First-principles data

At the r²SCAN level, TaInSe2 (P-6m2) shows a ρ of 7.890 g/cm3, a mean nearest-neighbor separation of 2.694 angstrom, a lattice parameter a of 3.431 angstrom, a cell parameter along the c axis of 9.366 angstrom and a mean distance d_avg of the 2 nearest atoms from the In site of 3.021 angstrom.

According to r²SCAN, CsBrCl2 (P63/mmc) has a ρ of 2.296 g/cm3, a mean nearest-neighbor separation of 2.690 angstrom, a lattice parameter a of 5.758 angstrom, a cell parameter along the c axis of 14.29 angstrom and a mean distance d_avg of the 6 nearest atoms from the Cs site of 3.521 angstrom.

According to r²SCAN, copper (Cu) (Fm-3m, No. 225) (uniaxially strained by +2% along [110]) has a ρ of 9.166 g/cm3, a mean nearest-neighbor separation of 2.523 angstrom, a minimum first-shell distance around Cu of 2.523 angstrom, a maximum distance from Cu to its first-shell neighbors of 2.580 angstrom and an average transverse strain of -0.692 %. When unstrained Cu (fcc, Fm-3m) is measured, the density is 8.93 g/cm³.

According to r²SCAN, GaAl3SbAs3 (P3m1, No. 156) has a ρ of 4.223 g/cm3, a mean nearest-neighbor separation of 2.486 angstrom, a lattice parameter a of 4.089 angstrom, a cell parameter along the c axis of 13.50 angstrom and a mean distance d_avg of the 4 nearest atoms from the Sb site of 2.603 angstrom.

According to r²SCAN, Li2Ga2SeTe3 (C2, No. 5) has a ρ of 4.518 g/cm3, a mean nearest-neighbor separation of 2.538 angstrom, a lattice parameter a of 13.01 angstrom, a b-axis lattice constant of 6.304 angstrom, a cell parameter along the c axis of 6.198 angstrom and a conventional unit cell angle β of 117.2 degrees.

According to r²SCAN, RuGe2Al6 (P-62m, No. 189) has a ρ of 4.588 g/cm3, a mean nearest-neighbor separation of 2.541 angstrom, a lattice parameter a of 6.793 angstrom, a cell parameter along the c axis of 3.696 angstrom and a mean distance d_avg of the 9 nearest atoms from the Ge site of 2.746 angstrom.

According to r²SCAN, Al2B2AsBi3 (C2, No. 5) has a ρ of 6.791 g/cm3, a mean nearest-neighbor separation of 2.322 angstrom, a lattice parameter a of 12.51 angstrom, a b-axis lattice constant of 5.852 angstrom, a cell parameter along the c axis of 5.801 angstrom and a conventional unit cell angle β of 116.4 degrees.

According to r²SCAN, HfZr3Mo4N4 (I4mm, No. 107) has a ρ of 9.226 g/cm3, a mean nearest-neighbor separation of 2.230 angstrom, a lattice parameter a of 4.528 angstrom, a cell parameter along the c axis of 15.66 angstrom and a mean radius of the first coordination shell around the molybdenum site of 2.211 angstrom.

According to r²SCAN, ZnHg2Te3 (I-4m2, No. 119) has a ρ of 7.114 g/cm3, a mean nearest-neighbor separation of 2.754 angstrom, a lattice parameter a of 4.526 angstrom, a cell parameter along the c axis of 19.35 angstrom and a mean distance d_avg of the 4 nearest atoms from the Zn site of 2.679 angstrom.

At the r²SCAN level, Fr2AsOClF4 (I4mm, No. 107) shows a ρ of 4.969 g/cm3, a mean nearest-neighbor separation of 2.185 angstrom and a lattice parameter a of 6.891 angstrom.

At the GGA-PBEsol level, Y3ScAg4 (Im-3m, No. 229) shows a ρ of 6.985 g/cm3, a mean nearest-neighbor separation of 3.061 angstrom, a lattice parameter a of 7.070 angstrom, an Y–neighbour distance averaged over the 8 closest atoms of 3.061 angstrom and a Sc–neighbour distance averaged over the 8 closest atoms of 3.061 angstrom.

According to r²SCAN, BaPd2Cu3 (P6/mmm) has a ρ of 8.473 g/cm3, a mean nearest-neighbor separation of 2.693 angstrom, a lattice parameter a of 5.417 angstrom, a cell parameter along the c axis of 4.171 angstrom and a mean distance d_avg of the 6 nearest atoms from the Pd site of 2.607 angstrom.

At the r2SCAN+D3(BJ) level, HfZrTiSe6 (P3m1, No. 156) shows a ρ of 6.030 g/cm3, a mean nearest-neighbor separation of 2.637 angstrom, a lattice parameter a of 3.701 angstrom, a cell parameter along the c axis of 18.37 angstrom and a mean distance d_avg of the 3 nearest atoms from the Se site of 2.637 angstrom.

At the r²SCAN level, ScB3N4 (Pm, No. 6) shows a ρ of 3.396 g/cm3, a mean nearest-neighbor separation of 1.556 angstrom, a lattice parameter a of 4.456 angstrom, a b-axis lattice constant of 2.645 angstrom, a cell parameter along the c axis of 5.536 angstrom and a conventional unit cell angle β of 90.83 degrees.

At the r²SCAN level, V4FeW3 (Im-3m, No. 229) shows a ρ of 12.22 g/cm3, a mean nearest-neighbor separation of 2.615 angstrom, a lattice parameter a of 6.040 angstrom, a W–neighbour distance averaged over the 8 closest atoms of 2.615 angstrom and a Fe–neighbour distance averaged over the 8 closest atoms of 2.615 angstrom.

At the r²SCAN level, TaHf2W3 (P4/mmm, No. 123) shows a ρ of 16.92 g/cm3, a mean nearest-neighbor separation of 2.825 angstrom, a lattice parameter a of 3.269 angstrom, a cell parameter along the c axis of 10.01 angstrom and a mean distance d_avg of the 8 nearest atoms from the Hf site of 2.883 angstrom.

At the r²SCAN level, Cu6SnSb (Fm-3m, No. 225) shows a ρ of 9.060 g/cm3, a mean nearest-neighbor separation of 2.721 angstrom, a lattice parameter a of 7.696 angstrom and a mean distance d_avg of the 12 nearest atoms from the Cu site of 2.721 angstrom.

At the r2SCAN+D3(BJ) level, HfSn2S5Se (P3m1) shows a ρ of 5.181 g/cm3, a mean nearest-neighbor separation of 2.577 angstrom, a lattice parameter a of 3.676 angstrom, a cell parameter along the c axis of 17.95 angstrom and a mean distance d_avg of the 6 nearest atoms from the Sn site of 2.598 angstrom.

According to r²SCAN, MnNi2Ga (P4/mmm, No. 123) has a ρ of 8.334 g/cm3, a mean nearest-neighbor separation of 2.523 angstrom, a lattice parameter a of 3.837 angstrom, a cell parameter along the c axis of 3.276 angstrom and a mean distance d_avg of the 8 nearest atoms from the Ni site of 2.523 angstrom. Experimentally, MnNi2Ga (cubic austenite, Fm-3m) has a density of 8.1 g/cm³ (single crystal, composition close to stoichiometric).

At the r²SCAN level, Ag2GeTe2O (Cmc21, No. 36) shows a ρ of 5.899 g/cm3, a mean nearest-neighbor separation of 2.392 angstrom, a lattice parameter a of 15.53 angstrom, a b-axis lattice constant of 8.330 angstrom, a cell parameter along the c axis of 4.870 angstrom and a mean distance d_avg of the 4 nearest atoms from the O site of 2.264 angstrom.

At the r²SCAN level, KTlCu2BrCl3 (P1) shows a ρ of 4.155 g/cm3, a mean nearest-neighbor separation of 2.402 angstrom, a lattice parameter a of 6.543 angstrom, a b-axis lattice constant of 6.632 angstrom, a cell parameter along the c axis of 6.634 angstrom and an average nearest-neighbor distance for chlorine atoms of 2.126 angstrom.

According to r2SCAN+rVV10, GeTiS2Se2 (P3m1, No. 156) has a ρ of 4.479 g/cm3, a mean nearest-neighbor separation of 2.463 angstrom, a lattice parameter a of 3.492 angstrom, a cell parameter along the c axis of 24.06 angstrom and a mean distance d_avg of the 6 nearest atoms from the Ge site of 2.477 angstrom.

According to r²SCAN, CsInS2 (I-4m2) has a ρ of 4.368 g/cm3, a mean nearest-neighbor separation of 2.770 angstrom, a lattice parameter a of 3.990 angstrom, a cell parameter along the c axis of 14.90 angstrom and a mean distance d_avg of the 8 nearest atoms from the Cs site of 3.592 angstrom.

According to r²SCAN, Zr2RuHg (P4/mmm) has a ρ of 10.34 g/cm3, a mean nearest-neighbor separation of 2.883 angstrom, a lattice parameter a of 3.233 angstrom, a cell parameter along the c axis of 7.437 angstrom and a mean distance d_avg of the 8 nearest atoms from the Hg site of 3.089 angstrom.